Simulation summary

DFT-PBEsol predicts that Ba1 Cu9 Ge4 (space group I4/mcm) has a net magnetization of 0.00 μB per atom.

DFT (r2SCAN) gives Co15 Fe1 Ge16 Mg16 (space group I4̄2m) an E_form of -0.20 eV atom⁻¹.